DFT results

compound & space group & case & theory & result \\
\hline
MnSc6Sb2 & P-62m, no. 189 & (10-10) slab & r2SCAN & Ead of O using r²SCAN -3.783 eV \\
Pd2Se3 & Pmmn, no. 59 & - & vdW-DF3-opt2 & calculated density 6.35 g cm⁻³; energy relative to competing phases 63 meV atom⁻¹; total DOS at the Fermi energy 0.13 per eV per atom \\
orthorhombic aluminum molybdate & - & - & G0W0 with spin-orbit coupling & theoretical electronic band gap 6.59 eV \\
K3BP2 & C2/c, no. 15 & (010) slab & r2SCAN+rVV10 & γ_surf 0.33 J/m^2 \\